Computed values

When the (001) facet of holmium iron germanide (HoFe2Ge2) (I4/mmm, No. 139) (Ho-terminated, with Ge beneath and, on the other side, Ge-terminated, with 2 Fe beneath) is calculated with r2SCAN, the surface energy averaged over both terminations is 1.68 J/m² and the directionally averaged mean tensile surface stress f is 0.1 N/m.
When a Sb antisite on the O site (SbO) in anti-K2NiF4-type Ca4Sb2O is calculated with r2SCAN+rVV10 with HSE06 band edges (remark: further charges may be stable), the ZPL of the conduction-band-to-defect transition (initial charge state 0) is 1.04 eV, the relaxation energy for electron capture in charge state 0 is 0.20 eV, the emission peak energy for radiative electron capture in charge state 0 is 0.84 eV and the FWHM at 300 K of the luminescence from electron capture by a centre of charge 0 is 0.24 eV.
We ran HSE06 on the Ga–La complex (GaHf–LaHf) in hafnium zirconium oxide (HfZrO4) (Pc, No. 7) (atomically ordered alloy) and found that its metastable charge-state transition level (-/2-) referenced to the VBM is 1.25 eV and its metastable charge-state transition level (-/2-) under the CBM is 4.33 eV.
We ran r2SCAN on the (111) facet of FeSi-type AuBe (terminated by half a layer of Au, with 3 Be beneath) and found that its work function Φ is 4.5 eV.
When Co substituting for La (CoLa) in tetragonal LaOF is calculated with r2SCAN with HSE06 band edges, the FWHM at 300 K of the luminescence from electron capture by a centre of charge 0 is 0.67 eV.
We ran HSE06 on v_Sc migration in scandium oxide (Sc2O3) (bixbyite, triply negative) (remark: not checked against measurements) and found that its energy barrier of the shortest elementary jump (3.24 Å) is 2.76 eV.
We ran r2SCAN on the (111) facet of rocksalt ErP (terminated by half a layer of Er, with P beneath) and found that its isotropic surface stress f (tensile positive) is -1.1 N/m.
When F on S's site in BaCu6Ge2S8 (Pbcm) (site 4d at 0.42 0.77 0.25) is calculated with r2SCAN with HSE06 band edges, the charge-state transition level (+/-) referenced to the VBM is 1.10 eV and the charge-state transition level (+/-) under the CBM is 0.99 eV.